{"compound": "hexagonal MoSe2 (2H, P63/mmc) with 6.25% Sb occupancy of the Se site (2.0×10²¹ Sb atoms/cm³)", "system": "bulk van der Waals crystal, ordered neutral dopants, lattice fixed at undoped-host r2SCAN+rVV10 values, 3m site", "method": "r²SCAN+rVV10", "remark": "not checked against measurements", "mean nearest-neighbor distance of Sb [Å]": 2.750, "displacement of Sb from the lattice site [Å]": 0.27, "magnetic moment per dopant [μB]": 0.65, "mean nearest-neighbor distance of the replaced atom in the undoped host [Å]": 2.530}